DFT results

gaseous V(OiPr)2⁻, triplet, anion of: diisopropoxovanadium; ωB97X-D3(BJ); zero-point energy E$_{ZP}$ 5.318 eV
gaseous InBr3(CO)⁺, doublet, cation of: tribromo(carbonyl)indium; ωB97X-D3(BJ); zero-point energy E$_{ZP}$ 0.255 eV; lowest harmonic vibrational frequency 41 cm-1; highest harmonic frequency ω$_{max}$ 2353 cm-1
gaseous GaCl2I, name: dichloroiodogallium; ωB97X-D3(BJ); zero-point energy E$_{ZP}$ 0.093 eV
gaseous Ru(OH)2⁺, quartet, cation of: dihydroxoruthenium; ωB97X-D3(BJ) (remark: a ground state's spin is unsure); zero-point energy E$_{ZP}$ 0.706 eV; lowest harmonic vibrational frequency 142 cm-1; highest harmonic frequency ω$_{max}$ 3772 cm-1
gaseous TiF3(NH3), name: amminetrifluorotitanium; ωB97X-D3(BJ); zero-point energy E$_{ZP}$ 1.210 eV; lowest harmonic vibrational frequency 67 cm-1; highest harmonic frequency ω$_{max}$ 3613 cm-1
gaseous Ti(NCO)(OMe)3⁺, doublet, cation of: (isocyanato)trimethoxotitanium; ωB97X-D3(BJ); zero-point energy E$_{ZP}$ 3.728 eV
gaseous WF5, name: tungsten pentafluoride; ωB97X-D3(BJ); zero-point energy E$_{ZP}$ 0.291 eV; lowest harmonic vibrational frequency 37 cm-1; highest harmonic frequency ω$_{max}$ 760 cm-1
gaseous AlMe3(C2H4)⁺, doublet, cation of: (ethylene)trimethylaluminium; ωB97X-D3(BJ); zero-point energy E$_{ZP}$ 4.322 eV
gaseous GaCpCl2, name: dichloro(cyclopentadienyl)gallium; ωB97X-D3(BJ); zero-point energy E$_{ZP}$ 2.360 eV
gaseous Mo(MeCp)(CO)2(NO)⁻, doublet, anion of: dicarbonyl(methylcyclopentadienyl)(nitrosyl)molybdenum; ωB97X-D3(BJ); zero-point energy E$_{ZP}$ 3.690 eV
gaseous GaMe2(OiPr)⁻, doublet, anion of: isopropoxodimethylgallium; ωB97X-D3(BJ); zero-point energy E$_{ZP}$ 4.565 eV
gaseous SnH(vinyl)⁻, doublet, anion of: hydrido(vinyl)tin; ωB97X-D3(BJ); zero-point energy E$_{ZP}$ 1.236 eV; lowest harmonic vibrational frequency 124 cm-1; highest harmonic frequency ω$_{max}$ 3140 cm-1
gaseous CFCl2⁺, singlet, cation of: dichlorofluoromethyl radical; ωB97X-D3(BJ); zero-point energy E$_{ZP}$ 0.290 eV
gaseous ZnCl2(AsH3)⁻, doublet, anion of: (arsine)dichlorozinc; ωB97X-D3(BJ); zero-point energy E$_{ZP}$ 0.687 eV; highest harmonic frequency ω$_{max}$ 2317 cm-1
gaseous LuCl⁻, doublet, anion of: lutetium monochloride; ωB97X-D3(BJ) (remark: more diffuse functions might bind the anion more); zero-point energy E$_{ZP}$ 0.019 eV; harmonic wavenumber (ω$_{e}$) 302 cm-1
gaseous MgBr(OH)⁻, doublet, anion of: bromo(hydroxo)magnesium; ωB97X-D3(BJ); zero-point energy E$_{ZP}$ 0.354 eV
gaseous PhCF3⁺, doublet, cation of: trifluoromethylbenzene; ωB97X-D3(BJ); zero-point energy E$_{ZP}$ 2.834 eV
gaseous IrO2Br⁺, doublet, cation of: bromodioxoiridium; ωB97X-D3(BJ); zero-point energy E$_{ZP}$ 0.192 eV
gaseous SiMe(vinyl)⁻, doublet, anion of: methyl(vinyl)silicon; ωB97X-D3(BJ); zero-point energy E$_{ZP}$ 2.094 eV
gaseous AsOF, name: fluorooxoarsenic; ωB97X-D3(BJ); zero-point energy E$_{ZP}$ 0.129 eV
gaseous AlMe2(OSiH3)⁺, doublet, cation of: dimethyl(siloxo)aluminium; ωB97X-D3(BJ); zero-point energy E$_{ZP}$ 2.715 eV
gaseous Mo(OH)4⁺, doublet, cation of: tetrahydroxomolybdenum; ωB97X-D3(BJ); zero-point energy E$_{ZP}$ 1.473 eV
gaseous GaCl⁻, doublet, anion of: gallium monochloride; ωB97X-D3(BJ); zero-point energy E$_{ZP}$ 0.016 eV; harmonic wavenumber (ω$_{e}$) 256 cm-1
gaseous AlH(NH2)2⁺, doublet, cation of: diamidohydridoaluminium; ωB97X-D3(BJ); zero-point energy E$_{ZP}$ 1.557 eV; lowest harmonic vibrational frequency 150 cm-1; highest harmonic frequency ω$_{max}$ 3663 cm-1
gaseous Al(NEtMe2), name: (ethyldimethylamine)aluminium; ωB97X-D3(BJ); zero-point energy E$_{ZP}$ 4.128 eV
gaseous CFClBr, name: bromochlorofluoromethyl radical; ωB97X-D3(BJ); zero-point energy E$_{ZP}$ 0.227 eV
gaseous GaH3(PH3)⁺, doublet, in loosely held pieces, cation of: trihydrido(phosphine)gallium; ωB97X-D3(BJ); zero-point energy E$_{ZP}$ 1.267 eV; lowest harmonic vibrational frequency 67 cm-1; highest harmonic frequency ω$_{max}$ 4202 cm-1
gaseous Ta(OMe)5⁺, doublet, cation of: pentamethoxotantalum; ωB97X-D3(BJ); zero-point energy E$_{ZP}$ 5.659 eV
gaseous ScCl2(SH)⁺, doublet, cation of: dichloro(sulfanyl)scandium; ωB97X-D3(BJ); zero-point energy E$_{ZP}$ 0.299 eV; lowest harmonic vibrational frequency 30 cm-1; highest harmonic frequency ω$_{max}$ 2692 cm-1
gaseous AlH3(CO)⁺, doublet, in loosely held pieces, cation of: carbonyltrihydridoaluminium; ωB97X-D3(BJ); zero-point energy E$_{ZP}$ 0.752 eV; lowest harmonic vibrational frequency 186 cm-1; highest harmonic frequency ω$_{max}$ 4110 cm-1
gaseous SnH2(OMe), name: dihydrido(methoxo)tin; ωB97X-D3(BJ); zero-point energy E$_{ZP}$ 1.470 eV; lowest harmonic vibrational frequency 102 cm-1; highest harmonic frequency ω$_{max}$ 3102 cm-1
gaseous IF6, name: iodine hexafluoride; ωB97X-D3(BJ); zero-point energy E$_{ZP}$ 0.323 eV; lowest harmonic vibrational frequency 118 cm-1; highest harmonic frequency ω$_{max}$ 652 cm-1